{"formula": "SrErCuS3", "sg": "Cmcm, orthorhombic", "xc": "r²SCAN", "centre of the most intense infrared absorption band [cm^-1]": 193, "maximum IR mode intensity [km/mol]": 692, "total integrated IR intensity [km/mol]": 1996, "ωLO,max [cm^-1]": 303}
{"formula": "LiSrCoF6", "sg": "P2_1/c, monoclinic", "xc": "r2SCAN+U and HSE06", "centre of the most intense infrared absorption band [cm^-1]": 490, "maximum IR mode intensity [km/mol]": 312, "total integrated IR intensity [km/mol]": 2483, "ωLO,max [cm^-1]": 612}
{"formula": "Ba2CaSi4B2O14", "sg": "I-42m", "xc": "r²SCAN", "centre of the most intense infrared absorption band [cm^-1]": 921, "maximum IR mode intensity [km/mol]": 2726, "total integrated IR intensity [km/mol]": 17706, "ωLO,max [cm^-1]": 1176}
{"formula": "Sr2BiV3O11", "sg": "P-1, triclinic", "xc": "r²SCAN", "centre of the most intense infrared absorption band [cm^-1]": 783, "maximum IR mode intensity [km/mol]": 3142, "total integrated IR intensity [km/mol]": 15833, "ωLO,max [cm^-1]": 985}